Relaxed structures from a DFT study of the aqueous cleavage of the Ge-Se bond of GeH2(OH)-SeGeH3 (a cluster model of GeSe) by HCl; 3 further explicit waters, its parts already together

They can include metastable forms and fragments. Learned potentials proposed many of the starting structures.

The reactants' complex (1 Cl, 2 Ge, 13 H, 4 O and 1 Se atoms, singlet), relaxed in B3LYP-D4 in a continuum of water:
21
pbc="F F F"
O -0.823 1.643 0.073
Ge 0.811 2.457 0.007
Se 2.493 0.907 -0.64
Ge 2.219 -0.657 1.164
Cl -1.692 0.484 2.776
O 0.595 -1.303 -2.402
O -1.535 -0.378 -1.283
O -2.208 -1.792 0.751
H -1.054 1.319 0.988
H 1.072 2.995 1.419
H 0.7 3.497 -1.111
H 2.193 0.125 2.485
H 0.913 -1.435 0.948
H 3.446 -1.575 1.064
H -1.825 -1.009 -0.525
H 0.613 -1.162 -3.362
H 1.261 -0.68 -2.037
H -0.72 -0.78 -1.751
H -1.216 0.482 -0.799
H -2.092 -1.117 1.471
H -3.151 -2.022 0.765

The products' complex (1 Cl, 2 Ge, 13 H, 4 O and 1 Se atoms, singlet), relaxed in B3LYP-D4 in a continuum of water:
21
pbc="F F F"
O 0.23 -1.687 1.324
Ge -1.094 -1.143 2.396
Se 0.055 2.946 0.889
Ge -0.786 2.229 -1.242
Cl -2.69 -0.343 1.083
O -0.108 -2.333 -1.326
O 2.07 0.15 0.666
O 1.974 -0.639 -1.983
H 0.906 -0.973 1.138
H -0.646 0.026 3.272
H -1.69 -2.388 3.046
H 0.084 2.981 -2.26
H -2.263 2.637 -1.357
H -0.619 0.711 -1.373
H -0.914 2.144 1.655
H -0.957 -1.975 -1.627
H -0.086 -2.15 -0.355
H 2.094 -0.045 -0.303
H 1.607 1.01 0.736
H 1.201 -1.241 -1.847
H 1.632 0.082 -2.533

An intermediate (1 Cl, 2 Ge, 13 H, 4 O and 1 Se atoms, singlet), relaxed in B3LYP-D4 in a continuum of water:
21
pbc="F F F"
O 0.152 -0.988 -1.189
Ge 0.68 -1.997 0.347
Se -1.13 -1.63 1.87
Ge -2.824 -0.773 0.403
Cl 1.756 -3.394 2.54
O 0.051 1.602 1.737
O 0.188 1.46 -0.856
O 2.538 2.323 -1.618
H -0.606 -1.348 -1.677
H 1.926 -1.157 0.607
H 0.73 -3.385 -0.288
H -2.908 -1.656 -0.853
H -2.527 0.685 0.024
H -4.116 -0.869 1.232
H 0.132 1.58 0.153
H -0.63 2.215 2.056
H -0.289 0.709 1.963
H 2.502 2.84 -2.439
H 0.138 0.404 -1.037
H 3.143 1.589 -1.814
H 1.094 1.79 -1.16

An intermediate (1 Cl, 2 Ge, 13 H, 4 O and 1 Se atoms, singlet), relaxed in B3LYP-D4 in a continuum of water:
21
pbc="F F F"
O 0.104 -0.956 -1.236
Ge 0.691 -1.961 0.285
Se -1.091 -1.627 1.849
Ge -2.828 -0.763 0.437
Cl 1.838 -3.336 2.428
O 0.033 1.626 1.708
O 0.145 1.488 -0.887
O 2.499 2.323 -1.67
H -0.668 -1.323 -1.697
H 1.927 -1.096 0.508
H 0.745 -3.343 -0.363
H -2.939 -1.63 -0.828
H -2.549 0.702 0.069
H -4.098 -0.878 1.297
H 0.095 1.604 0.122
H -0.655 2.228 2.034
H -0.289 0.728 1.939
H 2.686 2.061 -2.586
H 0.086 0.432 -1.073
H 3.211 1.918 -1.148
H 1.057 1.804 -1.188
